Calculated properties

LaPtSb (space group F-43m) | PET-OMat-S (machine-learned potential) | lowest zone-centre optic mode frequency (negative when imaginary) 83.57 cm-1